Calculated properties

Q: What does r2SCAN ΔSCF give for a complex of oxygen-site carbon and hafnium-site magnesium in monoclinic hafnium(IV) oxide [P2_1/c, #14] (charge -2, on the O site with 3 Hf at 2.04 to 2.14 Å, atom: C with 1 O at 1.59 Å and 3 Hf at 2.15 to 2.33 Å, part of the defect) (remark: such values missed their lab check)?
A: The C 1s core-level binding energy shift relative to interstitial C in charge state +4 is -10.14 eV, the initial-state component of the C 1s XPS chemical shift, referenced to the carbon interstitial in the +4 charge state is -8.82 eV and the final-state component of the C 1s CLS (vs. C_i with q = +4) is -1.32 eV.